Formula, Case, Theory, Remark, Ionization energy [eV]
SnCdSSe, "two-dimensional (2D) nanosheet, on the lattice of SnGeSSe", GGA-PBE, -, 4.00
BiSbTe₃, "two-dimensional (2D) nanosheet, +3% biaxial strain in its plane", GGA-PBEsol, -, 5.33
MoTe2, "sheet, -2.4% biaxial strain in its plane", GGA-PBE, -, 4.78
SnSeTe, two-dimensional (2D) nanosheet, PW91, -, 5.34
stannous oxide (SnO), two-dimensional (2D) nanosheet, LDA, -, 5.76
HfSe2, "sheet, +1.6% uniaxial strain in its plane, at right angles to a shortest lattice vector", GGA-PBE, -, 5.76
MgI2, "sheet, +0.8% uniaxial strain in its plane, at right angles to a shortest lattice vector", vdW-DF-cx, -, 6.25
indium monotelluride (InTe), two-dimensional (2D) nanosheet, r²SCAN+rVV10, -, 5.70
Mg₂H₂O₃, "two-dimensional (2D) nanosheet, +3% biaxial strain in its plane", LDA, -, 3.80
ordered W₀.₅Mo₀.₅Se₂, "two-dimensional (2D) nanosheet, +1.5% uniaxial strain in its plane, at right angles to a shortest lattice vector", WC, -, 5.29
gallium(II) sulfide (GaS), two-dimensional (2D) nanosheet, RPBE, -, 6.15
WMoS4, sheet, BLYP, -, 5.57
thallous sulfide (Tl₂S), two-dimensional (2D) nanosheet, LDA, -, 4.88
gallium(II) telluride (GaTe), two-dimensional (2D) nanosheet, GGA-PBEsol, -, 4.98
AlBN₂, two-dimensional (2D) nanosheet, r²SCAN, -, 5.53
HfZrS2Se2, "sheet, +2% biaxial strain in its plane", optB86b-vdW, -, 6.13
GeSb2Te4, sheet, HSE06@PBE, "doubtful: the step to a band edge, which was taken from another method's bands, may not hold here", 5.04
PbHgSe₂, "two-dimensional (2D) nanosheet, +0.75% biaxial strain in its plane", LDA, -, 5.84
BiInSe₃, two-dimensional (2D) nanosheet, r²SCAN, "doubtful: the k-points may have missed a band edge, or a crossing of bands", 6.16
cobalt difluoride (CoF₂), two-dimensional (2D) nanosheet, GGA-PBEsol, -, 5.87
Sn₃PbO₄, "two-dimensional (2D) nanosheet, -1.6% uniaxial strain in its plane, at right angles to a shortest lattice vector", rSCAN, doubtful, 5.81
In5GaSe6, sheet, PBE+D3(BJ), doubtful, 5.98
InGaSSe, "two-dimensional (2D) nanosheet, +2% uniaxial strain along a shortest lattice vector", optB86b-vdW, doubtful, 6.08
PtSSe, "two-dimensional (2D) nanosheet, -2% biaxial strain in its plane", LDA+SOC, doubtful, 6.33